InAlSe3 in Cc
functional: HSE06
Al–neighbour distance averaged over the 4 closest atoms: 2.408 Å